* InGaZnO4 (amorphous, low density, 5.24 g/cm³), O atom (bonded to 1 In and 2 Ga at 1.90 to 2.13 Å), melt-quench model no. 8, without defects: r2SCAN with semicore states (remark: such values missed their lab check; a learned potential made the glass) ¹⁷O QCC (C_Q) 6.14 MHz